DFT results

SCAN predicts that Ge1 Se1 Sn2 Te2 (space group #164) (-1.5% biaxial strain in the (10-10) plane) has an E$_{strain}$ of 3.900 meV/atom and a mean biaxial stress (tension positive) of -1.457 GPa.